First-principles data

* Ir2Rh5Mn (I4/mmm): r2SCAN manganese 3d density of states at the Fermi energy per eV per manganese atom 0.47, rhodium 4d density of states at the Fermi energy per eV per rhodium atom 0.88, iridium 5d density of states at the Fermi energy per eV per iridium atom 0.96
* AlTaCo2 (P4/mmm): r2SCAN cobalt 3d density of states at the Fermi energy per eV per cobalt atom 0.25, tantalum 5d density of states at the Fermi energy per eV per tantalum atom 0.63, aluminum 3p density of states at the Fermi energy per eV per aluminum atom 0.17
* Ba4Ag (Pm-3m): r2SCAN barium 5d density of states at the Fermi energy per eV per barium atom 0.71, silver 4d density of states at the Fermi energy per eV per silver atom 0.016
* InAu2Ba2 (P4/mbm): r2SCAN barium 5d density of states at the Fermi energy per eV per barium atom 0.69, gold 5d density of states at the Fermi energy per eV per gold atom 0.050, indium 5s density of states at the Fermi energy per eV per indium atom 0.042, indium 5p density of states at the Fermi energy per eV per indium atom 1.19